Computed values

w-aluminum nitride, Li on the Al site adjacent to O on the N site (LiAl–ON), charge +1, spin 1, about Cs symmetry
functional: HSE06
combined contribution of all aluminum atoms to the net spin magnetisation: 0.01 electrons
combined contribution of all lithium atoms to the net spin magnetisation: 0.08 electrons
combined contribution of all nitrogen atoms to the net spin magnetisation: 1.91 electrons
combined contribution of all oxygen atoms to the net spin magnetisation: 0.00 electrons